zinc-blende CdS in F-43m, Ni on Cd's site | r2SCAN with HSE06 band edges (remark: less sure for a partly filled d or f shell; this method missed its lab check) | (0/1+) donor level above the valence band 0.48 eV | donor ionization energy (0/1+) 1.63 eV
monoclinic hafnia, H_i–N_i complex, net spin 1 μB at charge -1 and 0 μB at charge -2, in a metastable form at charge -2 | hybrid DFT (HSE06) (remark: one charge is never the lowest (negative U); the same atoms are lower as another defect) | (2-/1-) double acceptor level above the valence band 2.85 eV | (2-/1-) double acceptor level below the conduction band 2.87 eV
β-silicon nitride in P63/m, C_N–O_i complex, in its lowest form at each charge | DFT (r2SCAN) (remark: its two charges lie on unlike sites or axes; not checked against measurements) | (0/1+) donor level above the valence band 0.58 eV | pressure dependence of the (+1/0) level above EV, d(ET − EV)/dP -49 meV/GPa | pressure derivative of the (+1/0) level depth below the conduction-band minimum 64 meV/GPa
2H-tungsten diselenide in P63/mmc, La_W center | hybrid DFT (HSE06) (remark: the carriers may be the host's own; not converged with the cell's size; less sure for a partly filled d or f shell; not checked against measurements) | acceptor ionization energy (1-/0) 0.41 eV | (1-/0) acceptor level below the conduction band 1.10 eV | (2-/1-) double acceptor level above the valence band 0.86 eV | (2-/1-) double acceptor level below the conduction band 0.65 eV
Te atom at an interstitial site inside a suspended 2H-WTe2 monolayer | r2SCAN+rVV10 (remark: the same atoms are lower as another defect; such values missed their lab check) | (0/1+) donor level above the valence band 0.35 eV | donor ionization energy (0/1+) 0.83 eV | charge-state transition energy E(+1/0) on the absolute vacuum scale -4.53 eV | acceptor ionization energy (1-/0) 1.14 eV | (1-/0) acceptor level below the conduction band 0.03 eV | charge-state transition energy E(0/-1) on the absolute vacuum scale -3.73 eV
w-indium(III) nitride, P_i center | HSE06 + a hydrogenic model with r2SCAN's band mass (remark: an unsure finite-size correction; a lower state may be missing; this method missed its lab check) | (3+/4+) transition level above the valence band 0.59 eV | (3+/4+) transition level below the conduction band 0.09 eV | (2+/3+) triple donor level above the valence band 0.63 eV | (2+/3+) triple donor level below the conduction band 0.05 eV | (1+/2+) double donor level above the valence band 0.66 eV | (1+/2+) double donor level below the conduction band 0.02 eV
IGZO in P2/m, Al_Ga–N_O complex, with its cations ordered, in its lowest form at each charge | DFT (r2SCAN) (remark: the pair may not be bound; its two charges lie on unlike sites or axes; not checked against measurements) | acceptor ionization energy (1-/0) 1.40 eV | pressure dependence of the (0/-1) level above EV, d(ET − EV)/dP -5 meV/GPa | pressure derivative of the (0/-1) level depth below the conduction-band minimum 25 meV/GPa
interstitial Ti inside the layer in free-standing monolayer 2H-MoSe2 | r2SCAN+rVV10 + spin-orbit coupling (remark: the same atoms are lower as another defect; such values missed their lab check) | (0/1+) donor level above the valence band -0.04 eV | donor ionization energy (0/1+) 1.50 eV | charge-state transition energy E(+1/0) on the absolute vacuum scale -5.52 eV | acceptor ionization energy (1-/0) 1.47 eV | (1-/0) acceptor level below the conduction band -0.01 eV | charge-state transition energy E(0/-1) on the absolute vacuum scale -4.01 eV
zinc-blende gallium(III) phosphide in F-43m, V_P–H_i complex, in its lowest form at each charge | hybrid DFT (HSE06) (remark: not checked against measurements) | acceptor ionization energy (1-/0) 1.63 eV | pressure dependence of the (0/-1) level above EV, d(ET − EV)/dP 9 meV/GPa | pressure derivative of the (0/-1) level depth below the conduction-band minimum -29 meV/GPa
ordered Hf0.5Zr0.5O2 in P21, Si_O center, an ordered alloy, on the 2a site with 2 Zr + 1 Hf + 1 O neighbours at a mean 2.21 Å | r2SCAN with HSE06 band edges (remark: the host's gap may be too narrow) | (2-/0) transition level above the valence band 4.52 eV | (2-/0) transition level below the conduction band 1.19 eV
cubic calcium fluoride, vanadium dopant on a Ca site | r2SCAN with HSE06 band edges (remark: less sure for a partly filled d or f shell; a charge may not be stable; an unsure finite-size correction; the host's gap may be too narrow; this method missed its lab check) | (3-/2-) triple acceptor level above the valence band 9.43 eV | (3-/2-) triple acceptor level below the conduction band 0.01 eV
Pb_i in amorphous Al2O3, mean over cells' lowest sites | PBEsol on r2SCAN geometries (remark: not checked against measurements; a learned potential made the glass; charge or spin leaves the guest in some cells; this method may prefer other sites) | (0/2+) transition level above the valence band 2.52 eV